Compound, Functional, Remark, Result
scission of surface-bound Mo(C6H6)(CO) into surface-bound Mo(C6H6) and CO on Mo(110), r2SCAN+rVV10//rev-vdW-DF2, "the same calculation in rev-vdW-DF2 missed its lab check; close to its periodic image, so may depend on the cell's size; an earlier saddle may be higher", activation barrier from the adsorbed reactant 0.72 eV
the reaction Ru(C6H6)* → Ru(cyclo[CCHCHCHCHCH])* + H* on Ru(0001), optB88-vdW//rev-vdW-DF2, the same calculation in rev-vdW-DF2 missed its lab check, activation barrier from the adsorbed reactant 1.27 eV
the reaction Rh(CH2CHCH)(CO)2* → Rh(CO)2* + CH2CHCH* on Rh(111), RPBE//rev-vdW-DF2, DFT didn't follow the whole path, activation barrier from the adsorbed reactant 0.61 eV
reaction IrCp(CO)2* → Ir(CO)2* + (Cp)* on Ir(111), r2SCAN+rVV10//rev-vdW-DF2, the same calculation in rev-vdW-DF2 missed its lab check, activation barrier from the adsorbed reactant 0.41 eV; energy of the transition state relative to the gas-phase reactant -3.68 eV